Simulation summary

- β-Mn3Al9Si, dilute P impurity: r2SCAN meta-GGA (remark: it replaces Si) heat of solution at saturation 1.22 eV, change of volume -2.9 Å³ per solute atom
- α-tin selenide in Pnma, #62, Li_Sn center: HSE06 hybrid DFT transition level above valence band (0/-1) 0.00 eV, transition level below conduction band (0/-1) 1.04 eV
- KCu2NbSe4 in Ama2, #40, Va_K center: r²SCAN+rVV10 with HSE06 band edges transition level above valence band (0/-1) 0.13 eV, transition level below conduction band (0/-1) 2.08 eV
- vanadium disulfide in P-6m2, #187: HSE06 hybrid DFT computed layer band gap 0.93 eV
- magnesite (MgCO3) in R-3c, Cl on O's site, in the growth that favours it most: r²SCAN with HSE06 band edges formation energy with Fermi level in mid gap 3.63 eV
- cubic antiperovskite Ca3GeO, Va_O center, growth conditions most conducive to defect formation: r²SCAN with HSE06 band edges (remark: further charges may be stable) formation energy with Fermi level at valence band top (charge +1) 0.98 eV, formation energy with Fermi level at valence band top (charge 0) 0.89 eV
- CaIr3Si7 in R-3c, (10-11) surface, ending in IrSi over Ca: r2SCAN meta-GGA work function 3.96 eV
- Mg2Pt3O8 in C2/m, #12, Li_Mg center: r²SCAN with HSE06 band edges (remark: further charges may be stable) transition level above valence band (0/-1) 0.62 eV, transition level below conduction band (0/-1) 2.42 eV
- ordered Mg0.5Zn0.5Se in I-42d, #122, Va_Zn center: r²SCAN+rVV10 with HSE06 band edges (remark: further charges may be stable) transition level above valence band (-1/-2) 1.59 eV, transition level below conduction band (-1/-2) 1.47 eV
- ZnSiAsP in I212121, Si vacancy: r²SCAN with HSE06 band edges (remark: further charges may be stable) transition level above valence band (-2/-3) 1.50 eV, transition level below conduction band (-2/-3) 0.31 eV
- Lu2CoAl3 in P63/mmc, (10-11) surface, ending in 2 Al over Co: r2SCAN meta-GGA work function 4.38 eV
- Ga2Se3 in I41md, (110) surface, ending in half a plane of Ga2Se2 over Se, from the bulk band edges: r²SCAN+rVV10 ionization energy 5.78 eV
- Ba3Sb2S7 in C2/c, #15, Va_S center, 8f (0.05, 0.25, 0.18), growth conditions giving the lowest defect formation energy: r²SCAN+rVV10 with HSE06 band edges (remark: further charges may be stable) formation energy with Fermi level in mid gap 0.00 eV
- Cu2HgSiTe2S2 in C2, self-trapped electron: r2SCAN meta-GGA (remark: no self-trapped carrier was found) trapping energy 0.00 eV
- KAg5S3 in P-62c, #190, Cd_Ag center, site multiplicity 6, Wyckoff letter h, frac. coords 0.36 0.36 0.25: HSE06 hybrid DFT transition level above valence band (+1/0) 1.18 eV, transition level below conduction band (+1/0) 0.03 eV
- MgCuP in Pnma, #62, Cu_Mg center: HSE06 hybrid DFT transition level above valence band (0/-1) 0.01 eV, transition level below conduction band (0/-1) 0.48 eV
- Zr4SiC3 in P6_3/mmc, #194, (10-12) facet, top layer half a layer of Zr, then C, Si, half a layer of Zr, ZrC, half a layer of Zr, Zr, 2 C, C, Si, Zr, half a layer of Zr and ZrC: r2SCAN meta-GGA surface energy 2.30 J/m²
- NASICON-type NaSn2(PO4)3 in R-3c, #167, N_O center, 36f site at (0.02, 0.21, 0.19): r²SCAN with HSE06 band edges zero phonon line (hole capture at charge -1) 2.71 eV, relaxation energy (hole capture at charge -1) 1.37 eV, mean phonon energy (hole capture at charge -1) 74 meV, classical barrier to nonradiative capture (hole capture at charge -1) 0.33 eV, emission peak if radiative (hole capture at charge -1) 1.34 eV, emission width at 300 K (hole capture at charge -1) 0.79 eV
- Ga8BiAs7 in F-43m, (100) surface, ending in half a plane of Ga over BiAs3, 4 Ga and 4 As, from the bulk band edges: HSE06 hybrid DFT electron affinity 3.71 eV
- Ba13Bi11O36 in P-1, #2, (-121) facet, top layer Ba2O (out of Ba12O10), then O: r2SCAN meta-GGA work function 4.25 eV
- La2NiAgZn in P2_1/m, #11, (001) facet, top layer LaAg, then Zn: r2SCAN meta-GGA work function 2.90 eV
- hafnium indium carbide MAX phase in P6_3/mmc, #194, dilute Ag impurity: r2SCAN meta-GGA (remark: it replaces In; with a chemical potential of -0.94 eV for the replaced atom) heat of solution from its element 0.42 eV
- LaPtZn3 in Cmcm, #63, (101) facet, top layer Zn, then LaPtZn: r2SCAN meta-GGA tensile surface stress averaged over directions 0.6 N/m
- MgInAlF6 in P312, (2-1-14) surface, ending in MgInAlF6 over MgInAlF6: r2SCAN meta-GGA filled surface states above valence top 0.11 eV, tensile surface stress averaged over directions 0.1 N/m